Simulation summary

Calculations on Fe (space group Fm-3m) (spins parallel) with PBEsol+SOC yield a density of states within about 0.4 eV of the Fermi level of 1.650 states/eV per atom and a largest spin moment on one atom of 0.003 μB. In the lab, Fe (γ (fcc), Fm-3m) shows an ordered moment of 0.7 μB (for Fe, approximate, metastable γ-Fe at low temperature).

Calculations on monoclinic ordered Sc4CNSe1.5S0.5 (space group C2/m) with BEEF-vdW yield a density of states within about 0.4 eV of the Fermi level of 0.298 states/eV per atom.

Calculations on orthorhombic CaIrIn (space group Pnma) with r²SCAN yield a density of states within about 0.4 eV of the Fermi level of 0.441 states/eV per atom, a shear modulus (Hill average) of 29.88 GPa, a Young's modulus (Hill average) of 80.68 GPa, a Poisson's ratio (Hill average) of 0.350, a longitudinal speed of sound in a polycrystal of 3.837 km/s and a transverse speed of sound in a polycrystal of 1.842 km/s.

Calculations on monoclinic Ni5Si2 (space group C2/c) with optPBE-vdW yield a density of states within about 0.4 eV of the Fermi level of 0.630 states/eV per atom.

Calculations on tetragonal Fe5GaIn2 (space group P4/mmm) (at 15 GPa) with PBEsol yield a density of states within about 0.4 eV of the Fermi level of 1.069 states/eV per atom, a spin polarisation near the Fermi level of -37.29 % and a largest spin moment on one atom of 2.579 μB.

Calculations on Pb3Sc2Cr2As2O5 (space group I4/mmm) with SOGGA yield a density of states within about 0.4 eV of the Fermi level of 0.288 states/eV per atom and a largest spin moment on one atom of 2.527 μB.

With optPBE-vdW, we obtain for Mn3Hg3S4Te2 (space group P3m1) a density of states within about 0.4 eV of the Fermi level of 0.240 states/eV per atom, a spin polarisation near the Fermi level of -63.83 % and a largest spin moment on one atom of 4.350 μB.

With PBEsol, we obtain for SrCuTeO6 (space group P-31c) (+0.8% biaxial strain in the (0001) plane) a density of states within about 0.4 eV of the Fermi level of 0.507 states/eV per atom, an energy relative to the unstrained cell of 1.049 meV/atom and a mean in-plane stress, positive in tension of 1.765 GPa.

Calculations on monoclinic Pt3Pb3STe5 (space group Cm) with PBEsol yield a density of states within about 0.4 eV of the Fermi level of 0.363 states/eV per atom.

Calculations on tetragonal ZrPt5Co2 (space group I4/mmm) (treated as non-magnetic) with HSE06 yield a density of states within about 0.4 eV of the Fermi level of 0.507 states/eV per atom and an energy relative to the ferromagnetic start of 2038 meV per Co atom.

With rMS-RPBEl, we obtain for tetragonal La3Ni2S6 (space group I4/mmm) (+2.4% biaxial strain in (001), no Poisson relaxation) a density of states within about 0.4 eV of the Fermi level of 0.466 states/eV per atom.

With HSE06, we obtain for monoclinic BiInSb2Te6 (space group C2) (C2 site ordering, fraction of unlike pairs = 58%) a density of states within about 0.4 eV of the Fermi level of 0.357 states/eV per atom.